Relaxed structures from a DFT study of these cases:
- the sublimation Fe2(iPr-amd)4(s) → Fe2(iPr-amd)4(g); molecular crystal
- the sublimation 1/2 Fe2(iPr-amd)4(s) → FeC16H34N4(g); molecular crystal
- solid Fe2(iPr-amd)4; molecular crystal
- gaseous Fe2(iPr-amd)4
- gaseous FeC16H34N4, the monomer of Fe2(iPr-amd)4

They can include metastable forms, forms that only their symmetry keeps from distorting, and reference structures, such as a clean host or a free molecule. Many lattices were held, and may come from another functional.

The crystal (FeC16H34N4, net moment 16 μB), relaxed in rev-vdW-DF2 with the lattice free:
{"group": "C2/c", "cell": {"a": 22.942, "b": 9.56, "c": 17.924, "beta": 110.28}, "sites": [["C", "8f", 0.0036, 0.264, 0.1177], ["C", "8f", 0.0078, 0.2563, 0.0353], ["C", "8f", 0.0515, 0.0786, 0.8535], ["C", "8f", 0.0542, 0.39, 0.6963], ["C", "8f", 0.0563, 0.0475, 0.4076], ["C", "8f", 0.0621, 0.4834, 0.1487], ["C", "8f", 0.1237, 0.0708, 0.4623], ["C", "8f", 0.1248, 0.4884, 0.9551], ["C", "8f", 0.1306, 0.0196, 0.1738], ["C", "8f", 0.1308, 0.4603, 0.1605], ["C", "8f", 0.1739, 0.4698, 0.4196], ["C", "8f", 0.1787, 0.0694, 0.2521], ["C", "8f", 0.183, 0.2702, 0.3391], ["C", "8f", 0.1977, 0.3996, 0.889], ["C", "8f", 0.2039, 0.0547, 0.8086], ["C", "8f", 0.2471, 0.2327, 0.6239], ["Fe", "8f", 0.0658, 0.2693, 0.2822], ["H", "8f", 0.0027, 0.1047, 0.8203], ["H", "8f", 0.0049, 0.3643, 0.6821], ["H", "8f", 0.0282, 0.0238, 0.4453], ["H", "8f", 0.0326, 0.3454, 0.022], ["H", "8f", 0.0332, 0.161, 0.0301], ["H", "8f", 0.0369, 0.4929, 0.5853], ["H", "8f", 0.0386, 0.2496, 0.511], ["H", "8f", 0.0742, 0.1709, 0.8885], ["H", "8f", 0.0743, 0.413, 0.7604], ["H", "8f", 0.0743, 0.0546, 0.8101], ["H", "8f", 0.0781, 0.2977, 0.6834], ["H", "8f", 0.0828, 0.45, 0.9077], ["H", "8f", 0.0877, 0.0128, 0.6836], ["H", "8f", 0.111, 0.4213, 0.4835], ["H", "8f", 0.1186, 0.1049, 0.1298], ["H", "8f", 0.1277, 0.1626, 0.5009], ["H", "8f", 0.1377, 0.3651, 0.1298], ["H", "8f", 0.1411, 0.0215, 0.0005], ["H", "8f", 0.1423, 0.4053, 0], ["H", "8f", 0.1482, 0.0694, 0.6489], ["H", "8f", 0.1491, 0.4499, 0.6369], ["H", "8f", 0.1535, 0.0882, 0.4265], ["H", "8f", 0.158, 0.4491, 0.2242], ["H", "8f", 0.1589, 0.3445, 0.8446], ["H", "8f", 0.1658, 0.1087, 0.8206], ["H", "8f", 0.214, 0.4243, 0.4682], ["H", "8f", 0.2183, 0.1151, 0.2379], ["H", "8f", 0.2201, 0.3264, 0.9383], ["H", "8f", 0.2258, 0.2809, 0.6639], ["H", "8f", 0.2274, 0.1308, 0.7823], ["H", "8f", 0.2278, 0.1273, 0.6082], ["H", "8f", 0.2318, 0.426, 0.8605], ["H", "8f", 0.2328, 0.295, 0.5685], ["H", "8f", 0.2377, 0.0208, 0.8661], ["N", "8f", 0.0303, 0.1714, 0.3587], ["N", "8f", 0.0339, 0.3601, 0.1717], ["N", "8f", 0.1475, 0.3652, 0.3578], ["N", "8f", 0.15, 0.1768, 0.2857]]}

A free molecule (32 C, 2 Fe, 68 H and 8 N atoms, net moment 8 μB), relaxed in rev-vdW-DF2:
110
pbc="F F F"
H 2.616 -3.369 1.279
H 2.874 -3.272 -0.47
H 3.802 -2.219 0.611
H -3.04 3.246 0.214
H -2.342 3.425 -1.403
H -3.652 2.262 -1.139
H 3.942 1.349 -0.605
H 5.114 0.277 -1.425
H 4.539 -0.112 0.221
H 1.924 -0.521 -3.219
H 3.517 0.276 -3.364
H 2.166 1.099 -2.525
H 0.469 -4.463 0.788
H -1.188 -3.873 1.071
H -0.305 -4.715 2.378
H -0.147 -1.159 3.527
H -0.851 -2.769 3.852
H -1.534 -1.728 2.566
H -1.001 4.309 1.088
H 0.287 3.613 2.102
H -1.184 4.286 2.865
H -1.766 0.607 3.212
H -1.405 2.119 4.095
H -0.108 1.255 3.215
H -3.986 0.271 -2.169
H -2.984 -1.073 -2.769
H -3.6 0.159 -3.909
H 0.02 1.081 -3.629
H -1.227 0.383 -4.702
H -0.479 -0.613 -3.416
H 4.089 3.902 -1.362
H 3.189 4.821 -2.596
H 3.135 3.038 -2.589
H -0.237 4.132 -1.228
H 0.52 3.026 -2.401
H 0.666 4.797 -2.62
H 3.536 -0.577 2.381
H 2.019 -0.438 3.301
H 3.59 -0.318 4.148
H 3.147 2.003 5.11
H 1.488 1.775 4.499
H 2.387 3.249 4.082
H -2.605 -3.475 -3.866
H -1.154 -4.235 -4.57
H -1.188 -2.477 -4.268
H 1.019 -3.906 -1.529
H 0.94 -2.606 -2.743
H 1.006 -4.316 -3.268
H -4.28 0.362 0.238
H -3.462 0.022 1.782
H -5.238 -0.157 1.655
H -5.263 -2.613 2.345
H -3.541 -2.367 2.733
H -4.026 -3.721 1.692
H 3.631 4.035 2.473
H 3.482 4.776 0.859
H 4.624 3.442 1.129
H -3.211 -4.697 -1.816
H -4.381 -3.372 -1.985
H -4.212 -4.202 -0.427
H 3.433 -1.513 -1.585
H 1.302 -2.841 2.548
H -2.561 2.479 1.887
H -2.161 1.88 -2.896
H 1.949 4.929 -0.471
H 4.093 1.776 2.866
H -1.204 -4.714 -2.155
H -4.907 -2.01 0.001
C 1.736 -1.624 0.312
C -1.711 1.631 -0.4
N 1.915 -0.555 -0.473
N 0.55 -1.709 0.934
N -1.029 1.571 0.754
N -1.408 0.701 -1.314
N 1.855 2.854 -0.103
N 2.277 1.753 1.79
N -1.404 -2.724 -1.485
N -2.8 -1.904 0.05
C 2.814 -2.676 0.455
C -2.749 2.695 -0.685
C 4.239 0.301 -0.755
C 2.647 0.126 -2.704
C -0.201 -4.011 1.536
C -0.604 -2.043 3.061
C -0.802 3.722 1.998
C -1.171 1.531 3.193
C -3.204 -0.003 -2.893
C -0.838 0.395 -3.671
C 3.157 3.931 -1.946
C 0.641 3.987 -1.874
C 3.051 -0.061 3.222
C 2.485 2.165 4.244
C -1.505 -3.455 -3.874
C 0.603 -3.629 -2.508
C -4.284 -0.294 1.12
C -4.24 -2.67 1.939
C 3.625 3.829 1.395
C -3.652 -3.837 -1.298
C 3.076 -0.488 -1.372
C 0.339 -2.664 2.033
C -1.464 2.34 1.931
C -1.925 0.82 -2.685
C 1.919 3.971 -1.036
C 3.039 1.452 2.998
C -0.924 -3.685 -2.469
C -4.092 -1.755 0.711
C 2.567 2.813 1.027
C -2.603 -2.824 -0.902
Fe 0.911 1.024 0.369
Fe -0.925 -1.028 -0.32

A free molecule (32 C, 2 Fe, 68 H and 8 N atoms, net moment 8 μB), relaxed in rev-vdW-DF2:
110
pbc="F F F"
H 2.552 -3.352 1.336
H 2.819 -3.296 -0.414
H 3.747 -2.224 0.648
H -3.674 2.459 0.125
H -2.471 3.719 -0.196
H -3.165 2.779 -1.541
H 3.929 1.308 -0.656
H 5.087 0.199 -1.447
H 4.504 -0.14 0.207
H 1.876 -0.572 -3.222
H 3.491 0.176 -3.389
H 2.169 1.054 -2.562
H 0.376 -4.45 0.851
H -1.273 -3.818 1.09
H -0.433 -4.65 2.431
H -0.194 -1.079 3.516
H -0.942 -2.664 3.864
H -1.59 -1.624 2.557
H -0.746 4.344 1.117
H 0.421 3.573 2.217
H -1.034 4.374 2.879
H -0.163 1.268 3.291
H -1.862 0.739 3.263
H -1.411 2.231 4.137
H -4.027 0.535 -2.122
H -3.131 -0.905 -2.665
H -3.643 0.329 -3.854
H 0.023 1.023 -3.588
H -1.266 0.373 -4.641
H -0.577 -0.632 -3.329
H 4.047 3.931 -1.451
H 3.111 4.809 -2.688
H 3.104 3.025 -2.658
H -0.29 4.017 -1.294
H 0.514 2.96 -2.478
H 0.586 4.737 -2.676
H 3.556 -0.561 2.364
H 2.04 -0.397 3.281
H 3.612 -0.273 4.126
H 3.185 2.056 5.051
H 1.523 1.843 4.441
H 2.443 3.3 4.01
H -2.428 -3.255 -4.029
H -1.04 -4.201 -4.63
H -0.874 -2.451 -4.335
H 0.964 -4.038 -1.443
H 1.054 -2.697 -2.613
H 1.059 -4.391 -3.192
H -4.285 0.311 0.37
H -3.428 -0.139 1.864
H -5.207 -0.309 1.77
H -5.224 -2.79 2.275
H -3.474 -2.661 2.593
H -4.08 -3.881 1.45
H 3.667 4.045 2.378
H 3.45 4.793 0.775
H 4.624 3.479 0.996
H -3.536 -4.186 -2.372
H -4.539 -3.771 -0.959
H -3.182 -4.903 -0.789
H 3.383 -1.567 -1.576
H 1.219 -2.806 2.574
H -2.491 2.66 1.897
H -2.081 1.976 -2.869
H 1.887 4.908 -0.55
H 4.126 1.797 2.802
H -1.255 -4.675 -2.248
H -4.926 -2.013 -0.04
C 1.687 -1.626 0.324
C -1.719 1.688 -0.328
N 1.875 -0.574 -0.483
N 0.494 -1.693 0.933
N -1.008 1.627 0.806
N -1.423 0.773 -1.263
N 1.85 2.834 -0.164
N 2.302 1.764 1.739
N -1.389 -2.685 -1.56
N -2.818 -1.918 -0.029
C 2.758 -2.679 0.497
C -2.809 2.721 -0.507
C 4.212 0.253 -0.779
C 2.62 0.064 -2.723
C -0.298 -3.967 1.576
C -0.672 -1.958 3.062
C -0.648 3.763 2.047
C -1.204 1.619 3.245
C -3.265 0.174 -2.83
C -0.873 0.389 -3.612
C 3.109 3.927 -2.026
C 0.595 3.918 -1.939
C 3.075 -0.028 3.196
C 2.526 2.216 4.183
C -1.336 -3.376 -3.961
C 0.641 -3.704 -2.439
C -4.268 -0.406 1.203
C -4.225 -2.852 1.812
C 3.628 3.846 1.299
C -3.516 -3.98 -1.293
C 3.039 -0.535 -1.381
C 0.262 -2.62 2.05
C -1.412 2.433 1.969
C -1.93 0.905 -2.637
C 1.877 3.945 -1.106
C 3.071 1.481 2.946
C -0.885 -3.664 -2.518
C -4.093 -1.829 0.672
C 2.577 2.814 0.958
C -2.574 -2.844 -0.962
Fe 0.9 1.031 0.353
Fe -0.945 -1.005 -0.362

A free molecule (16 C, 1 Fe, 34 H and 4 N atoms, net moment 4 μB), relaxed in rev-vdW-DF2:
55
pbc="F F F"
H 2.366 -0.779 3.741
H 1.486 0.741 4.034
H 0.694 -0.811 4.364
H 3.682 0.794 2.074
H 3.64 0.797 0.293
H 4.915 -0.116 1.156
H 2.554 -2.819 -0.045
H 4.247 -2.244 -0.103
H 2.961 -1.355 -0.973
H -2.992 0.492 1.445
H -3.545 0.544 3.145
H -2.862 -0.963 2.463
H -0.264 2.424 3.239
H -2.002 2.532 3.638
H -1.469 2.517 1.931
H -2.05 2.851 -2.259
H -0.974 4.266 -2.088
H -1.33 3.23 -0.674
H 2.201 2.255 -1.646
H 1.204 2.866 -0.302
H 1.536 3.915 -1.713
H -3.213 -2.224 -0.448
H -1.741 -3.121 -0.004
H -2.913 -3.845 -1.145
H -1.078 -4.155 -2.91
H 0.115 -3.461 -1.77
H -0.074 -2.758 -3.394
H -1.16 -0.632 -4.294
H -1.091 1.143 -4.135
H -2.543 0.25 -3.62
H 3.168 -1.668 2.071
H -1.186 0.181 3.908
H 0.24 2.356 -3.17
H -2.405 -2.029 -2.794
N 1.539 -0.664 1.181
C 0.842 -0.317 2.27
N -0.414 0.021 1.951
N -0.153 0.98 -1.618
N -1.051 -1.035 -1.519
C 1.383 -0.297 3.676
C 3.852 0.176 1.178
C 3.195 -1.925 -0.058
C -2.781 0.134 2.467
C -1.272 2.103 2.933
C -1.144 3.228 -1.76
C 1.33 2.88 -1.398
C -2.437 -2.904 -0.831
C -0.619 -3.218 -2.555
C -1.442 0.22 -3.657
C 2.937 -1.057 1.174
C -1.378 0.572 2.887
C 0.07 2.341 -2.073
C -1.676 -2.259 -1.991
C -0.877 0.06 -2.269
Fe -0.022 -0.216 -0.005

A free molecule (16 C, 1 Fe, 34 H and 4 N atoms, net moment 4 μB), relaxed in rev-vdW-DF2:
55
pbc="F F F"
H -0.196 1.891 4.063
H -0.28 3.279 2.952
H -1.753 2.37 3.337
H 3.256 0.502 3.858
H 2.34 1.864 3.154
H 3.095 0.658 2.083
H 0.708 -2.15 2.973
H 2.296 -1.868 3.746
H 2.121 -1.738 1.971
H -3.553 1.052 0.043
H -4.203 2.659 0.49
H -3.54 1.574 1.745
H -0.861 3.459 -1.099
H -2.624 3.74 -1.216
H -1.934 2.146 -1.645
H 0.934 1.975 -3.01
H 0.871 0.617 -4.16
H 2.31 1.673 -4.115
H 2.539 1.857 -0.982
H 3.899 1.568 -2.108
H 3.573 0.421 -0.774
H -3.216 -1.635 -1.186
H -2.701 -2.024 0.474
H -3.465 -3.285 -0.539
H -1.457 -4.843 -0.211
H -0.69 -3.609 0.835
H 0.19 -4.251 -0.573
H 0.764 -3.324 -2.891
H 1.56 -1.952 -3.707
H -0.2 -2.182 -3.846
H 0.785 0.097 4.034
H -1.902 3.394 1.159
H 2.766 -0.495 -2.938
H -1.507 -3.195 -2.1
N 0.413 0.315 1.968
C -0.416 1.367 1.971
N -0.992 1.531 0.774
N 1.139 -0.329 -1.603
N -0.528 -1.661 -1.035
C -0.673 2.269 3.151
C 2.573 0.794 3.044
C 1.625 -1.544 2.936
C -3.415 1.92 0.707
C -1.851 3.001 -0.954
C 1.536 1.19 -3.496
C 3.106 1.08 -1.522
C -2.781 -2.422 -0.551
C -0.805 -3.955 -0.206
C 0.661 -2.262 -3.162
C 1.295 -0.056 3.06
C -2.018 2.518 0.488
C 2.164 0.286 -2.427
C -1.396 -2.825 -1.061
C 0.432 -1.417 -1.935
Fe 0.004 -0.047 0.033
